{"compound": "ordered Sc0.5In0.5N", "space_group": "C2/m, #12", "method": "AM05", "volume per atom [Å^3/atom]": 12.0}
{"compound": "PbZnSeTe", "space_group": "R3m", "method": "MACE-MPA-0 (machine-learned potential)", "volume per atom [Å^3/atom]": 30.7}
{"compound": "Fe5Co2PtNi2", "space_group": "P4/mmm, #123", "method": "PET-OMat-S (machine-learned potential)", "volume per atom [Å^3/atom]": 12.0}
{"compound": "Na6CO", "space_group": "P-6m2, #187", "method": "DFT-PBE", "volume per atom [Å^3/atom]": 18.5}